Relaxed structures from a DFT study of F on O's site next to Zr on Al's site in Al2O3 (R-3c)

They can include metastable forms and reference structures, such as a clean host or a free molecule. Learned potentials proposed many of the starting structures, and made any amorphous part.

A periodic cell (Al75FO113Zr, charge +1, net moment 1 μB), relaxed in HSE06:
190
Lattice="4.7529 10.9763 -4.3267 7.1293 -9.6043 -4.3267 -11.8822 -1.372 -4.3267" pbc="T T T"
O -0.732 -1.473 -11.905
O 1.652 0.119 -11.905
O -0.918 1.375 -11.894
Al 0.003 0.012 -11.059
Al -0.035 -2.716 -10.625
Al -2.379 1.371 -10.56
Al 2.372 1.392 -10.588
O 0.818 -4.156 -9.876
O -1.722 -5.379 -9.766
O 3.089 -2.768 -9.818
O -3.84 -4.108 -9.731
O -1.655 -2.857 -9.731
O -4.027 -1.261 -9.725
O 5.48 -1.261 -9.733
O 0.718 -1.247 -9.749
O -1.457 0.005 -9.728
O 3.306 0.036 -9.749
O 5.484 1.249 -9.724
O -4.029 1.258 -9.727
O 0.726 1.272 -9.744
O -1.65 2.858 -9.735
O 3.105 2.868 -9.739
O -3.833 4.117 -9.742
O 0.918 4.119 -9.738
O -1.653 5.378 -9.739
Al -0.127 -5.493 -9.027
Al -4.743 -5.489 -8.884
Al -2.381 -1.362 -8.89
Al 7.128 -1.387 -8.887
Al 2.371 -1.275 -8.925
Al -4.754 2.747 -8.901
Al -0.004 2.749 -8.896
Al 4.745 2.721 -8.872
Al -2.381 6.864 -8.905
Al -4.752 -8.231 -8.414
Al -2.393 -4.097 -8.422
Al -4.762 0.004 -8.404
Al -0.01 0.013 -8.411
Al 4.765 -0.004 -8.41
Al 9.503 -0.004 -8.411
Al -2.378 4.116 -8.416
Al 2.368 4.116 -8.406
Al -4.753 8.243 -8.427
Zr 2.306 -4.076 -8.317
O -0.918 -9.593 -7.575
O -3.102 -8.339 -7.579
O -5.472 -6.749 -7.566
O -0.724 -6.73 -7.574
O -3.285 -5.477 -7.571
O -0.641 -4.262 -7.607
O -5.475 -4.226 -7.562
O -3.1 -2.635 -7.561
O 6.42 -2.63 -7.567
O -5.676 -1.373 -7.565
O -0.948 -1.355 -7.564
O 3.817 -1.38 -7.584
O 8.584 -1.368 -7.57
O -3.117 -0.109 -7.564
O 6.402 -0.116 -7.562
O 1.653 -0.046 -7.586
O -5.489 1.488 -7.561
O -0.731 1.489 -7.572
O 4.03 1.481 -7.567
O 8.785 1.475 -7.554
O -3.298 2.736 -7.583
O 1.451 2.756 -7.572
O -5.479 4.002 -7.591
O -0.732 4.006 -7.574
O 4.02 4.001 -7.569
O 8.78 3.998 -7.56
O -7.89 5.609 -7.609
O -3.108 5.606 -7.586
O 1.647 5.603 -7.57
O -5.689 6.872 -7.61
O -0.923 6.858 -7.573
O -3.098 8.134 -7.596
O 4.211 -4.27 -7.523
O 1.522 -2.43 -7.539
O 6.208 2.731 -7.544
F 1.479 -5.789 -7.386
Al 9.484 -2.746 -6.754
Al -4.767 5.506 -6.795
Al -7.123 -6.861 -6.728
Al -2.399 -6.864 -6.734
Al -4.758 -2.744 -6.724
Al -0.068 -2.711 -6.691
Al 4.788 -2.728 -6.714
Al -7.138 1.369 -6.731
Al -2.376 1.373 -6.734
Al 2.379 1.399 -6.73
Al 7.134 1.363 -6.716
Al -0.002 5.485 -6.731
Al 4.747 5.484 -6.73
Al -2.386 9.606 -6.736
Al 2.49 -7.036 -6.596
Al -9.534 2.724 -6.276
Al -4.742 2.735 -6.27
Al 0.003 2.74 -6.255
Al -2.368 6.871 -6.269
Al 7.13 6.86 -6.252
Al 2.37 -9.674 -6.238
Al -0.064 -5.552 -6.171
Al -4.759 -5.483 -6.244
Al 4.805 -5.495 -6.229
Al -7.127 -1.368 -6.246
Al -2.398 -1.357 -6.246
Al 7.134 -1.366 -6.244
Al 2.361 -1.329 -6.235
Al 4.758 2.74 -6.237
Al 2.37 6.856 -6.245
O 0.756 -4.046 -5.474
O -3.981 4.202 -5.452
O 3.117 -8.194 -5.356
O 0.926 -6.896 -5.361
O 5.679 -6.878 -5.398
O -1.677 -5.596 -5.398
O 3.12 -5.638 -5.408
O 7.853 -5.606 -5.406
O -8.779 -4.002 -5.423
O -4.029 -4.003 -5.403
O 5.499 -4.003 -5.377
O -1.46 -2.755 -5.414
O 3.283 -2.761 -5.449
O -6.209 -2.742 -5.411
O -8.777 -1.479 -5.416
O -4.03 -1.485 -5.402
O 0.713 -1.483 -5.377
O 5.478 -1.485 -5.408
O -6.4 0.124 -5.4
O -1.653 0.107 -5.403
O 3.107 0.119 -5.404
O -8.577 1.388 -5.408
O -3.834 1.369 -5.403
O 0.922 1.374 -5.405
O 5.673 1.368 -5.395
O -1.641 2.615 -5.41
O 3.107 2.634 -5.407
O -6.387 2.659 -5.377
O 0.728 4.224 -5.418
O 5.478 4.228 -5.41
O -1.454 5.487 -5.412
O 3.296 5.484 -5.418
O 0.727 6.743 -5.408
O 5.478 6.747 -5.422
O 3.104 8.341 -5.419
O 0.925 9.579 -5.401
Al 2.388 -4.133 -4.567
Al -9.499 0.004 -4.574
Al -4.751 -0.004 -4.559
Al -0.003 0.008 -4.557
Al 4.754 -0.002 -4.559
Al -2.322 4.089 -4.57
Al 2.373 4.116 -4.579
Al 4.751 8.232 -4.593
Al 4.775 -8.252 -4.537
Al -2.394 -4.11 -4.55
Al -4.758 -2.75 -4.085
Al 4.763 -2.751 -4.079
Al 0.002 -2.734 -4.066
Al -7.118 1.372 -4.073
Al -2.375 1.352 -4.089
Al 2.379 1.367 -4.087
Al 0.001 5.48 -4.089
Al 4.746 5.492 -4.096
Al 2.369 -6.873 -4.022
O -0.914 -4.12 -3.261
O 3.831 -4.123 -3.255
O 1.651 -2.865 -3.261
O 4.024 -1.267 -3.256
O -0.873 4.071 -3.254
O 1.643 5.368 -3.259
O 1.646 -5.377 -3.246
O -3.105 -2.858 -3.246
O -5.483 -1.274 -3.24
O -0.732 -1.264 -3.239
O -3.298 -0.013 -3.236
O 1.456 -0.001 -3.247
O -5.47 1.232 -3.215
O -0.729 1.246 -3.241
O 4.025 1.258 -3.24
O -3.101 2.831 -3.232
O 1.658 2.846 -3.245
O 3.834 4.122 -3.239
Al -2.371 -1.38 -2.398
Al 2.378 -1.373 -2.413
Al 0.014 2.717 -2.404
Al 0 -0.006 -1.92
O 0.923 -1.372 -1.096
O -1.646 -0.12 -1.074
O 0.734 1.48 -1.084

A periodic cell (Al75FO113Zr), relaxed in HSE06:
190
Lattice="4.7529 10.9763 -4.3267 7.1293 -9.6043 -4.3267 -11.8822 -1.372 -4.3267" pbc="T T T"
O -0.739 -1.443 -11.925
O 1.655 0.133 -11.912
O -0.913 1.382 -11.894
Al 0.009 0.032 -11.061
Al -0.058 -2.66 -10.675
Al -2.382 1.372 -10.554
Al 2.378 1.391 -10.584
O 0.814 -4.053 -10.046
O 3.058 -2.777 -9.865
O -1.658 -5.365 -9.758
O 0.713 -1.227 -9.763
O -3.825 -4.114 -9.733
O -1.657 -2.837 -9.749
O -4.032 -1.268 -9.728
O 5.472 -1.27 -9.736
O -1.459 0.012 -9.726
O 3.298 0.021 -9.747
O 5.48 1.238 -9.721
O -4.03 1.251 -9.727
O 0.726 1.281 -9.745
O -1.645 2.86 -9.73
O 3.104 2.859 -9.727
O -3.829 4.116 -9.742
O 0.923 4.121 -9.734
O -1.644 5.377 -9.74
Al 0.024 -5.441 -9.079
Al -4.732 -5.483 -8.884
Al -2.383 -1.364 -8.89
Al 7.12 -1.393 -8.885
Al 2.366 -1.325 -8.927
Al -4.758 2.743 -8.904
Al 4.742 2.709 -8.858
Al 0 2.754 -8.892
Al -2.379 6.864 -8.91
Al -4.745 8.266 -8.452
Al -4.742 -8.225 -8.414
Zr 2.188 -4.175 -8.394
Al -2.351 -4.107 -8.411
Al -4.762 -0.002 -8.408
Al -0.007 0.014 -8.414
Al 4.752 -0.018 -8.412
Al 9.493 -0.005 -8.42
Al -2.38 4.115 -8.416
Al 2.371 4.117 -8.403
O -7.914 5.634 -7.657
O -5.692 6.914 -7.689
O -0.913 -9.587 -7.573
O -3.093 -8.33 -7.575
O -5.468 -6.749 -7.565
O -3.277 -5.482 -7.571
O -5.47 -4.227 -7.566
O -3.102 -2.631 -7.568
O 6.405 -2.642 -7.567
O -5.675 -1.378 -7.569
O 3.812 -1.395 -7.59
O 8.575 -1.372 -7.574
O -0.951 -1.341 -7.563
O -3.12 -0.108 -7.565
O 1.65 -0.054 -7.589
O 6.395 -0.125 -7.565
O -5.483 1.48 -7.582
O -0.731 1.492 -7.57
O 4.026 1.471 -7.565
O 8.788 1.466 -7.551
O -3.295 2.729 -7.594
O 1.449 2.756 -7.568
O -5.477 4.005 -7.614
O -0.735 4.009 -7.568
O 4.012 3.992 -7.552
O -3.111 5.613 -7.606
O 1.641 5.603 -7.568
O -0.925 6.858 -7.573
O -3.095 8.142 -7.609
O -0.681 -6.729 -7.541
O 4.148 -4.311 -7.5
O -0.698 -4.205 -7.548
O 1.521 -2.457 -7.541
O 6.209 2.717 -7.523
O 8.785 3.981 -7.535
F 1.602 -5.679 -7.047
Al -4.792 5.553 -6.842
Al -7.119 -6.861 -6.726
Al -2.368 -6.858 -6.733
Al 4.755 -2.762 -6.731
Al -4.751 -2.747 -6.73
Al -0.071 -2.702 -6.688
Al 9.496 -2.74 -6.748
Al -7.129 1.366 -6.737
Al -2.379 1.375 -6.733
Al 2.373 1.389 -6.731
Al 7.135 1.35 -6.714
Al -0.008 5.489 -6.726
Al 4.743 5.481 -6.729
Al -2.39 9.605 -6.737
Al 2.511 -7.06 -6.556
Al -7.122 -1.371 -6.25
Al 2.356 -1.349 -6.25
Al -9.509 2.742 -6.261
Al -4.744 2.738 -6.276
Al -2.389 6.864 -6.27
Al 7.133 6.864 -6.251
Al 2.366 -9.684 -6.237
Al -4.748 -5.487 -6.246
Al -0.04 -5.544 -6.176
Al 4.797 -5.499 -6.211
Al -2.399 -1.356 -6.247
Al 7.127 -1.382 -6.245
Al -0.003 2.744 -6.249
Al 4.757 2.735 -6.231
Al 2.368 6.856 -6.248
O -6.404 2.593 -5.453
O -3.96 4.189 -5.486
O 5.692 -6.88 -5.392
O -1.665 -5.601 -5.386
O 7.866 -5.599 -5.404
O -8.771 -3.992 -5.436
O -4.024 -4.004 -5.406
O 0.734 -4.023 -5.408
O 5.506 -4.005 -5.376
O 3.283 -2.769 -5.437
O -6.204 -2.747 -5.416
O -1.47 -2.733 -5.395
O -8.775 -1.47 -5.423
O -4.032 -1.485 -5.403
O 0.714 -1.475 -5.381
O 5.473 -1.493 -5.412
O -6.399 0.103 -5.397
O -1.654 0.113 -5.403
O 3.103 0.11 -5.411
O -8.582 1.386 -5.405
O -3.834 1.367 -5.407
O 0.919 1.377 -5.407
O 5.668 1.358 -5.395
O -1.645 2.622 -5.402
O 3.104 2.628 -5.405
O 0.726 4.226 -5.411
O 5.474 4.226 -5.411
O -1.462 5.491 -5.406
O 3.29 5.482 -5.421
O 0.725 6.741 -5.406
O 5.475 6.748 -5.433
O 3.1 8.351 -5.434
O 0.92 9.572 -5.402
O 3.124 -8.224 -5.339
O 0.924 -6.923 -5.298
O 3.18 -5.67 -5.303
Al -2.388 -4.108 -4.553
Al 2.392 -4.143 -4.554
Al -9.493 0.014 -4.573
Al -4.754 -0.002 -4.562
Al -0.002 0.007 -4.561
Al 4.75 -0.011 -4.565
Al -2.347 4.102 -4.554
Al 2.375 4.115 -4.571
Al 4.756 8.245 -4.625
Al 4.782 -8.253 -4.53
Al -4.76 -2.751 -4.088
Al 4.765 -2.754 -4.087
Al 0.008 -2.743 -4.073
Al -7.114 1.396 -4.078
Al -2.375 1.355 -4.09
Al 2.38 1.371 -4.09
Al 0 5.475 -4.083
Al 4.74 5.503 -4.1
Al 2.366 -6.877 -3.996
O -0.923 -4.119 -3.251
O 1.655 -2.861 -3.254
O 4.027 -1.265 -3.259
O 1.459 0.006 -3.256
O 3.831 4.124 -3.251
O 1.648 -5.377 -3.223
O 3.838 -4.115 -3.239
O -3.111 -2.859 -3.246
O -5.484 -1.273 -3.238
O -0.729 -1.261 -3.245
O -3.3 -0.016 -3.24
O -5.466 1.247 -3.213
O -0.725 1.252 -3.242
O 4.027 1.257 -3.244
O -3.101 2.811 -3.213
O 1.662 2.851 -3.244
O -0.878 4.077 -3.247
O 1.646 5.371 -3.249
Al -2.369 -1.38 -2.408
Al 2.377 -1.369 -2.426
Al 0.021 2.728 -2.402
Al -0.002 0.006 -1.93
O 0.921 -1.354 -1.124
O -1.649 -0.116 -1.082
O 0.738 1.486 -1.085

A periodic cell (Al75FO113Zr, charge -1, net moment 1 μB), relaxed in HSE06:
190
Lattice="4.7529 10.9763 -4.3267 7.1293 -9.6043 -4.3267 -11.8822 -1.372 -4.3267" pbc="T T T"
O -0.735 -1.475 -11.904
O 1.644 0.109 -11.898
O -0.919 1.367 -11.887
Al -0.001 0.002 -11.051
Al -0.035 -2.732 -10.609
Al -2.381 1.376 -10.566
Al 2.375 1.379 -10.579
O 0.813 -4.154 -9.867
O -1.712 -5.368 -9.75
O -1.684 -2.832 -9.758
O 3.086 -2.787 -9.804
O -3.858 -4.107 -9.732
O -4.037 -1.253 -9.734
O 0.706 -1.256 -9.739
O 5.476 -1.272 -9.727
O -1.463 0.011 -9.728
O 3.292 0.008 -9.735
O 5.474 1.23 -9.71
O -4.032 1.261 -9.735
O 0.725 1.266 -9.737
O -1.645 2.859 -9.734
O 3.109 2.853 -9.734
O -3.831 4.117 -9.741
O 0.928 4.122 -9.735
O -1.645 5.377 -9.741
Al -4.75 -5.498 -8.882
Al -0.117 -5.489 -8.898
Al -2.389 -1.353 -8.89
Al 2.367 -1.365 -8.913
Al 7.124 -1.384 -8.89
Al -4.754 2.748 -8.879
Al 4.756 2.734 -8.896
Al 0.003 2.752 -8.895
Al -2.376 6.861 -8.898
Al -4.746 -8.236 -8.401
Al -2.446 -4.075 -8.417
Al -4.765 0.009 -8.408
Al -0.005 0.01 -8.407
Al 4.743 -0.012 -8.41
Al 9.501 -0.004 -8.412
Al -2.381 4.119 -8.41
Al 2.391 4.123 -8.426
Al -4.751 8.234 -8.417
F 2.167 -6.427 -8.286
Zr 2.188 -4.316 -8.227
O -0.931 -9.615 -7.574
O -3.107 -8.345 -7.561
O -5.48 -6.753 -7.561
O -0.759 -6.777 -7.607
O -3.317 -5.484 -7.572
O -5.487 -4.224 -7.562
O -0.877 -4.132 -7.559
O -3.151 -2.594 -7.577
O 6.411 -2.631 -7.569
O -5.686 -1.369 -7.572
O 3.816 -1.393 -7.574
O 8.575 -1.371 -7.573
O -0.961 -1.334 -7.562
O -3.123 -0.092 -7.565
O 1.65 -0.068 -7.58
O 6.394 -0.116 -7.564
O -5.487 1.484 -7.574
O -0.727 1.492 -7.57
O 4.028 1.481 -7.568
O 8.78 1.475 -7.561
O -3.294 2.731 -7.593
O 6.211 2.736 -7.559
O 1.46 2.756 -7.578
O -5.478 4.01 -7.59
O -0.728 4.009 -7.575
O 4.031 4.001 -7.574
O 8.781 3.994 -7.557
O -7.89 5.611 -7.611
O -3.096 5.627 -7.612
O 1.654 5.6 -7.583
O -5.688 6.87 -7.603
O -0.915 6.853 -7.575
O -3.097 8.133 -7.594
O 4.186 -4.301 -7.513
O 1.534 -2.495 -7.528
Al 2.436 -6.961 -6.664
Al -7.128 -6.86 -6.725
Al -2.365 -6.845 -6.729
Al 4.768 -2.754 -6.723
Al -4.773 -2.738 -6.723
Al -0.089 -2.71 -6.694
Al 9.493 -2.743 -6.739
Al -7.144 1.376 -6.745
Al -2.383 1.387 -6.724
Al 2.38 1.387 -6.735
Al 7.129 1.368 -6.722
Al -4.744 5.517 -6.745
Al 0.006 5.489 -6.734
Al 4.752 5.488 -6.733
Al -2.383 9.596 -6.731
Al 0.087 -5.448 -6.324
Al 7.121 -1.365 -6.25
Al -9.515 2.735 -6.261
Al 0.009 2.745 -6.258
Al 4.758 2.745 -6.251
Al -2.385 6.858 -6.254
Al 2.38 6.86 -6.26
Al 7.132 6.863 -6.253
Al 2.362 -9.656 -6.235
Al -4.753 -5.486 -6.249
Al 4.813 -5.517 -6.224
Al -7.132 -1.37 -6.249
Al 2.347 -1.351 -6.245
Al -2.412 -1.344 -6.244
Al -4.768 2.757 -6.215
O -3.89 4.273 -5.571
O -6.502 2.616 -5.492
O 3.115 -8.169 -5.38
O 0.946 -6.891 -5.399
O 5.714 -6.873 -5.366
O -1.621 -5.6 -5.424
O 3.146 -5.635 -5.37
O 7.866 -5.607 -5.399
O -8.776 -4.001 -5.417
O -4.021 -4.003 -5.41
O 5.498 -4.008 -5.376
O 0.691 -3.949 -5.354
O 3.284 -2.762 -5.432
O -6.211 -2.749 -5.417
O -1.488 -2.704 -5.387
O -8.779 -1.487 -5.412
O -4.043 -1.481 -5.4
O 0.709 -1.45 -5.38
O 5.471 -1.487 -5.41
O -6.405 0.1 -5.403
O -1.652 0.119 -5.398
O 3.104 0.112 -5.41
O -8.611 1.349 -5.425
O -3.832 1.366 -5.396
O 0.927 1.38 -5.407
O 5.667 1.37 -5.405
O -1.628 2.623 -5.411
O 3.108 2.631 -5.415
O 0.743 4.229 -5.426
O 5.482 4.228 -5.412
O -1.431 5.495 -5.408
O 3.299 5.487 -5.423
O 0.738 6.749 -5.41
O 5.48 6.749 -5.419
O 3.103 8.346 -5.414
O 0.922 9.587 -5.397
Al -2.361 -4.122 -4.582
Al 2.365 -4.13 -4.575
Al -9.507 -0.005 -4.565
Al 0.003 0.013 -4.556
Al 4.749 -0.004 -4.566
Al -2.31 4.102 -4.561
Al 2.382 4.117 -4.576
Al 4.753 8.232 -4.581
Al 4.768 -8.243 -4.55
Al -4.762 -0.011 -4.541
Al 2.377 -6.869 -4.063
Al -4.746 -2.761 -4.083
Al 4.754 -2.754 -4.084
Al 0.004 -2.728 -4.064
Al -7.131 1.357 -4.096
Al -2.355 1.351 -4.07
Al 2.379 1.37 -4.09
Al 0.017 5.489 -4.089
Al 4.752 5.493 -4.088
O 4.024 -1.265 -3.254
O 4.023 1.257 -3.251
O 1.659 2.849 -3.25
O 3.815 4.118 -3.271
O 1.651 5.379 -3.255
O 1.648 -5.378 -3.246
O -0.924 -4.111 -3.239
O 3.83 -4.118 -3.244
O -3.102 -2.862 -3.242
O 1.656 -2.852 -3.235
O -5.479 -1.316 -3.229
O -0.726 -1.259 -3.226
O -3.293 -0.023 -3.238
O 1.469 -0.001 -3.242
O -5.521 1.125 -3.175
O -0.696 1.24 -3.24
O -0.831 4.099 -3.249
O -2.921 2.787 -3.135
Al -2.374 -1.381 -2.399
Al 2.381 -1.372 -2.403
Al 0.024 2.726 -2.398
Al 0.004 -0.006 -1.919
O 0.921 -1.371 -1.087
O -1.647 -0.116 -1.075
O 0.735 1.472 -1.076

A periodic cell (Al75FO113Zr, charge +1, net moment 1 μB), relaxed in DD-r2SCAN (32.2% exact exchange):
190
Lattice="4.7188 10.8976 -4.2966 7.0782 -9.5354 -4.2966 -11.797 -1.3622 -4.2966" pbc="T T T"
O -0.727 -1.464 -11.821
O 1.64 0.116 -11.821
O -0.911 1.364 -11.812
Al 0.003 0.01 -10.981
Al -0.032 -2.701 -10.548
Al -2.362 1.362 -10.488
Al 2.355 1.381 -10.515
O 0.81 -4.134 -9.798
O -1.711 -5.343 -9.697
O -3.813 -4.078 -9.663
O -1.642 -2.836 -9.661
O 3.07 -2.745 -9.747
O -3.997 -1.252 -9.657
O 5.442 -1.252 -9.665
O 0.713 -1.239 -9.681
O -1.448 0.005 -9.66
O 3.282 0.037 -9.681
O 5.445 1.241 -9.657
O -4 1.25 -9.66
O 0.72 1.263 -9.677
O -1.638 2.837 -9.667
O 3.083 2.846 -9.672
O -3.806 4.087 -9.674
O 0.91 4.09 -9.67
O -1.641 5.341 -9.671
Al -0.131 -5.461 -8.96
Al 2.354 -1.265 -8.862
Al -4.707 -5.45 -8.821
Al -2.364 -1.352 -8.828
Al 7.078 -1.376 -8.824
Al -4.719 2.727 -8.838
Al -0.004 2.73 -8.834
Al 4.711 2.701 -8.81
Al -2.363 6.815 -8.841
Al -4.718 -8.173 -8.356
Al -2.376 -4.068 -8.364
Al -0.009 0.014 -8.353
Al 4.731 -0.004 -8.352
Al 9.436 -0.004 -8.353
Al -2.36 4.087 -8.357
Al -4.719 8.182 -8.367
Al -4.727 0.004 -8.347
Al 2.352 4.087 -8.348
Zr 2.292 -4.045 -8.24
O -0.635 -4.233 -7.554
O -7.832 5.566 -7.553
O -5.647 6.819 -7.552
O -0.911 -9.526 -7.522
O -3.081 -8.28 -7.526
O -5.433 -6.701 -7.513
O -0.725 -6.686 -7.522
O -3.261 -5.438 -7.518
O -5.436 -4.195 -7.509
O 4.196 -4.238 -7.472
O -3.078 -2.617 -7.508
O 6.377 -2.611 -7.514
O 1.505 -2.4 -7.487
O -5.634 -1.363 -7.512
O 3.791 -1.37 -7.531
O 8.524 -1.358 -7.516
O -0.942 -1.344 -7.511
O -3.095 -0.107 -7.511
O 6.357 -0.114 -7.51
O 1.642 -0.04 -7.534
O -5.45 1.477 -7.509
O -0.726 1.478 -7.52
O 4.002 1.47 -7.514
O 8.722 1.464 -7.502
O -3.273 2.716 -7.53
O 1.442 2.737 -7.52
O 6.165 2.713 -7.493
O -5.439 3.973 -7.536
O -0.727 3.978 -7.521
O 3.992 3.974 -7.517
O 8.716 3.971 -7.509
O -3.085 5.565 -7.532
O 1.636 5.562 -7.517
O -0.915 6.809 -7.521
O -3.076 8.076 -7.542
F 1.453 -5.759 -7.351
Al -7.072 -6.812 -6.68
Al -2.383 -6.816 -6.686
Al -4.723 -2.725 -6.676
Al 4.758 -2.707 -6.666
Al 9.416 -2.727 -6.706
Al -7.086 1.358 -6.683
Al -2.359 1.363 -6.686
Al 2.363 1.392 -6.682
Al 7.083 1.354 -6.669
Al -0.001 5.446 -6.684
Al 4.714 5.445 -6.682
Al -4.73 5.464 -6.738
Al -2.368 9.537 -6.688
Al 2.468 -6.982 -6.554
Al -0.068 -2.689 -6.644
Al 2.354 -9.603 -6.196
Al 4.773 -5.455 -6.188
Al -4.725 -5.443 -6.201
Al -7.076 -1.36 -6.203
Al 7.085 -1.355 -6.202
Al -2.381 -1.347 -6.204
Al 2.344 -1.317 -6.193
Al -9.466 2.703 -6.233
Al -4.708 2.715 -6.226
Al 0.003 2.721 -6.212
Al 4.725 2.721 -6.195
Al -2.35 6.822 -6.225
Al 2.354 6.808 -6.202
Al 7.079 6.81 -6.209
Al -0.064 -5.512 -6.131
O 5.637 -6.828 -5.361
O -1.664 -5.555 -5.361
O 3.094 -5.594 -5.378
O 7.798 -5.566 -5.368
O -8.716 -3.975 -5.384
O -3.999 -3.975 -5.365
O 0.754 -4.017 -5.442
O -6.165 -2.722 -5.373
O -1.449 -2.735 -5.377
O 3.258 -2.743 -5.415
O -8.713 -1.469 -5.378
O -4 -1.474 -5.364
O 5.44 -1.473 -5.37
O -6.354 0.121 -5.362
O -1.641 0.106 -5.365
O 3.086 0.119 -5.366
O -8.517 1.376 -5.37
O -3.807 1.359 -5.365
O 0.915 1.365 -5.367
O 5.632 1.358 -5.358
O -1.628 2.597 -5.373
O 3.086 2.616 -5.37
O -3.951 4.171 -5.412
O 0.725 4.193 -5.381
O 5.441 4.197 -5.372
O -1.442 5.448 -5.376
O 3.273 5.445 -5.38
O 0.723 6.696 -5.37
O 5.44 6.699 -5.383
O 3.082 8.28 -5.381
O 0.919 9.512 -5.363
O 3.094 -8.132 -5.321
O 0.918 -6.846 -5.327
O 5.461 -3.975 -5.338
O 0.708 -1.471 -5.338
O -6.341 2.638 -5.339
Al 4.717 8.172 -4.557
Al 4.74 -8.192 -4.506
Al -2.376 -4.08 -4.517
Al 2.371 -4.103 -4.535
Al -9.431 0.002 -4.541
Al -4.717 -0.005 -4.527
Al -0.003 0.009 -4.524
Al 4.721 -0.002 -4.527
Al -2.303 4.06 -4.538
Al 2.358 4.087 -4.546
Al -4.724 -2.73 -4.057
Al 4.73 -2.732 -4.052
Al -2.358 1.343 -4.062
Al 2.362 1.357 -4.059
Al 0.002 5.44 -4.061
Al 4.713 5.452 -4.067
Al 2.352 -6.824 -3.998
Al 0.001 -2.713 -4.038
Al -7.068 1.359 -4.046
O 1.634 -5.339 -3.225
O -0.906 -4.09 -3.239
O 3.804 -4.093 -3.233
O -3.082 -2.837 -3.224
O 1.639 -2.844 -3.239
O -5.444 -1.265 -3.217
O -0.727 -1.256 -3.215
O 3.995 -1.259 -3.233
O -3.274 -0.012 -3.213
O 1.447 -0.001 -3.223
O -5.432 1.223 -3.193
O -0.725 1.238 -3.218
O 3.997 1.249 -3.217
O -3.081 2.812 -3.211
O 1.647 2.825 -3.222
O -0.862 4.04 -3.232
O 3.808 4.092 -3.216
O 1.631 5.33 -3.236
Al -2.354 -1.37 -2.38
Al 2.361 -1.364 -2.395
Al 0.015 2.696 -2.386
Al 0 -0.007 -1.907
O 0.916 -1.364 -1.087
O -1.634 -0.119 -1.066
O 0.728 1.468 -1.076
